First-principles data

| crystal | symmetry | functional | volume [Å³/atom] |
|---|---|---|---|
| Al₂Co₃Mo | P4/mmm, tetragonal | r2SCAN meta-GGA | 11.7 |
| WTi₃ | Cmcm, orthorhombic | EAM (force field) | 17.3 |